DFT results

[HSE06] rock-salt AgF in Fm-3m: theoretical least direct gap = 3.05 eV, theoretical band gap with spin-orbit coupling = 1.31 eV, theoretical least direct gap with spin-orbit coupling = 2.91 eV; vs measured: smallest direct gap 4.63 eV (single crystal, direct transition at zone centre), band gap 2.8 eV (rocksalt, indirect)
[r²SCAN+U] Na2NiF4 in Pbca: mean Bader charge (Na) = 0.90 e, mean Bader charge (Ni) = 1.47 e, mean Bader charge (F) = -0.82 e
[r²SCAN] tetragonal Cu₄Sb in I4/m, #87: formation energy = 0.10 eV/atom
[r²SCAN] monoclinic Sr₂PdScO₆ in P2₁/c, #14: field gradient Vzz (Sr) = -3.37 ×10²¹ V/m², field gradient's asymmetry (Sr) = 0.80, quadrupole coupling size (Sr) = 24.8 MHz, highest NQR line (Sr) = 3.91 MHz, field gradient Vzz (Sc) = 0.23 ×10²¹ V/m², field gradient's asymmetry (Sc) = 0.45
[r²SCAN] tetragonal V₄CoRh₄ in I4/mmm, #139: electrons per atom (filled shells, V 3d) = 3.8, band centre from the Fermi level (filled shells, V 3d) = -2.11 eV, electrons per atom (filled shells, Co 3d) = 7.8, band centre from the Fermi level (filled shells, Co 3d) = -2.39 eV, electrons per atom (filled shells, Rh 4d) = 8.2, band centre from the Fermi level (filled shells, Rh 4d) = -3.48 eV
[r²SCAN] LiTi3N4 in Cmmm: absorption of a small sphere in water (400 to 700 nm) = 12 μm²/μm³, absorption of a small sphere in water (700 to 1350 nm) = 15 μm²/μm³
[r²SCAN] Ti2GaAl6 in C2/m: volume = 15.8 Å³/atom
[r²SCAN] tetragonal Mg₂Au₃ in I4/mmm, #139: colour CIELAB (L*) = 91, colour CIELAB (a*) = -1, colour CIELAB (b*) = 6, colour CIELAB (C*) = 7
[r²SCAN+rVV10] triclinic C₁₀H₁₂AgF₃N₂O₂ in P1̄, #2: hole mass (at 3° from [1−10]) = 1.8 m_e, hole mass (at 3° from the normal to the ab plane) = 3.2 m_e
[r²SCAN+rVV10] monoclinic SnSb₂F₈ in C2/m, #12: theoretical band gap = 3.52 eV
[r²SCAN] orthorhombic Hf₃Fe₄Ge₄ in Immm, #71: electrons per atom (filled shells, Hf 5d) = 3.2, band centre from the Fermi level (filled shells, Hf 5d) = -2.74 eV, electrons per atom (filled shells, Fe 3d) = 6.8, band centre from the Fermi level (filled shells, Fe 3d) = -2.60 eV, electrons per atom (filled shells, Ge 4s) = 1.3, band centre from the Fermi level (filled shells, Ge 4s) = -9.70 eV
[HSE06] CeIBr3 in C2/m: theoretical least direct gap = 1.65 eV, theoretical band gap with spin-orbit coupling = 1.37 eV, theoretical least direct gap with spin-orbit coupling = 1.37 eV
[r²SCAN+rVV10] monoclinic Y₆C₂I₇ in C2/m, #12: states at the Fermi level = 0.26 per eV per atom
[r²SCAN] tetragonal SrCuF₄ in I4₁/a, #88: electron density of states mass = 22 m_e, effective density of conduction states at 300 K = 2.7e+21 per cm³, distance to the next conduction band of its spin = 3.03 eV, hole mass = 42 m_e, hole density of states mass = 42 m_e, effective density of valence states at 300 K = 6.9e+21 per cm³
[r²SCAN+rVV10] trigonal La₂YSb₃ in P3̄m1, #164: bulk modulus = 60 GPa
[r²SCAN] BaCuAgSn2 in I-4m2: colour CIELAB (L*) = 73, colour CIELAB (a*) = -1, colour CIELAB (b*) = -3, colour CIELAB (C*) = 4